According to r2SCAN+rVV10, Ta2BSe2 (R-3m) has a volume of 17.8 Å³/atom.

According to DFT-r2SCAN, Cs2Ga2TeSe3(1-10) (P1) has a surface energy of 0.09 J/m2.

According to DFT-r2SCAN, the (01-11) surface of YAl2Ge2 (P-3m1) has a work function of 3.46 eV.

At the r2SCAN+rVV10 level, the (001) surface of GeS2 (P42/nmc) shows an ionization potential of 5.94 eV.

According to DFT-PBEsol, CaPt8Zn23 (P4/mmm) has a volume of 14.1 Å³/atom.

At the DFT-r2SCAN level, RhPtSb(101) (Pnma) shows a work function of 4.76 eV.

At the DFT-r2SCAN level, Y3Bi2O (P4/nmm) shows a shear modulus of 38 GPa and a Young's modulus of 97 GPa.

At the DFT-r2SCAN level, Ni6RuZn(111) (P4/mmm) shows a surface energy of 2.29 J/m2.

At the r2SCAN+rVV10 level, Cd5Te4Se (P3m1) shows a shear modulus of 13 GPa and a Young's modulus of 36 GPa.

According to r2SCAN+rVV10, defect chalcopyrite zinc indium selenide(103) has a surface energy of 0.66 J/m2.

According to r2SCAN+rVV10, γ-copper monoiodide(100) (F-43m) (alternative termination) (remark: may be polar) has a surface energy of 1.11 J/m2.

At the DFT-r2SCAN level, CsTaN2 (I-42d) shows a magnetic moment of 0.00 μB/atom.

According to r2SCAN+rVV10, MgHfTe3 (R-3) has a density of 6.55 g/cm³, an energy above competing phases of 76 meV/atom and a cohesive energy of 4.13 eV/atom.

At the r2SCAN+rVV10 level, TlTeO4(10-11) (R-3m) shows a surface energy of 0.31 J/m2.

According to DFT-r2SCAN, the (10-12) surface of VS (P63/mmc) has a surface energy of 1.23 J/m2.

At the DFT-HSE06 level, Na5Sr5Sm6SbS15 (I-4m2) (remark: 4f levels left out) shows a theoretical least direct gap of 2.11 eV and a theoretical band gap with spin-orbit coupling of 2.02 eV.

According to DFT-r2SCAN, Lu6Sc5SiO17N(010) (Cm) has a surface energy of 1.32 J/m2.

According to DFT-r2SCAN, CaMg4ZnN4 (P-31m) has a magnetic moment of 0.00 μB/atom.

According to DFT-r2SCAN, KCdP (P6_3/mmc) has a magnetic moment of 0.00 μB/atom.

At the DFT-r2SCAN level, SrTaN2 (P4/nmm) shows a density of 7.77 g/cm³, an energy above competing phases of 179 meV/atom, a cohesive energy of 6.01 eV/atom and a states at Fermi level of 0.56 per eV per atom.

At the DFT-HSE06 level, OsAsP (Pmn21) shows a theoretical band gap of 1.36 eV.

According to the study of adsorption in HSE06+D4 (starting from r2SCAN+rVV10's structures), Nb3I7(010) (Cmce) (slab: large) has an adsorption energy of CO by HSE06+D4 of -0.81 eV.

At the DFT-r2SCAN level, ScAl (Pbam) shows a formation energy of -0.47 eV/atom.

At the r2SCAN+rVV10 level, GaAlN2 (Pna2_1) shows a density of 4.78 g/cm³, an energy above competing phases of 2 meV/atom and a cohesive energy of 5.29 eV/atom.